According to PET-OMAD-S (machine-learned potential), ordered Si0.5Ge2.5C2 (Cm, monoclinic) has a B0 of 119 GPa. According to PET-OMat-S (machine-learned potential), Ag1 As4 Co1 (P2_1/c, monoclinic) has a B0 of 94 GPa. According to EAM (force field), Ni1 Pd3 (C2/c, monoclinic) has a B0 of 183 GPa. According to PET-OMAD-S (machine-learned potential), C2 Nb4 P1 S1 (P-6m2, hexagonal) has a B0 of 203 GPa. According to SevenNet-l3i5 (machine-learned potential), Co1 Mn1 Sb4 (P2/m, monoclinic) has a B0 of 58 GPa. According to MACE-MPA-0+D3(BJ) (machine-learned potential), ordered Sn0.5Si0.5O2 (P2_1, monoclinic) has a B0 of 29 GPa. At the MACE-MPA-0 (machine-learned potential) level, Ba2 O6 Sn1 Ti1 (P4/mmm, tetragonal) shows a B0 of 146 GPa. According to SevenNet-l3i5 (machine-learned potential), ordered Sc0.6In0.4N (C2/m, monoclinic) has a B0 of 181 GPa. According to PET-OMat-S (machine-learned potential), Au1 Pd1 Sn8 (C222, orthorhombic) has a B0 of 50 GPa. According to GFN1-xTB (tight binding), Al2InGaP4 (Pm) has a B0 of 71 GPa. According to r2SCAN, Ba (Im-3m) has a B0 of 8 GPa. In the lab, it shows a bulk modulus of 10 GPa. At the PBEsol level, As2 O6 Pb1 (P-31m, trigonal) shows a B0 of 124 GPa. At the MACE-MPA-0+D3(BJ) (machine-learned potential) level, Bi1 Sb1 Se1 Te2 (P2_1/m, monoclinic) shows a B0 of 34 GPa. According to PBE, Cu1 Y1 Zn2 (Fm-3m, cubic) has a B0 of 77 GPa. At the LDA level, diamond-cubic Ge (Fd-3m) shows a B0 of 73 GPa. Experiment gives it a bulk modulus of 77.2 GPa (isothermal). According to SevenNet-l3i5 (machine-learned potential), Sn3PbTe4 (Pm-3m) has a B0 of 38 GPa.